Computed values

Q: What does PBEsol on HSE06 geometries give for C on Si's site next to F on C's site in 4H-SiC (P63mc) (4H polytype, charge +2, spin 1/2, on the hexagonal site of Si and the quasi-cubic site of C, about Cs symmetry)?
A: The total net spin on carbon atoms is 0.61 electrons, the total net spin on fluorine atoms is 0.03 electrons and the total net spin on silicon atoms is 0.35 electrons.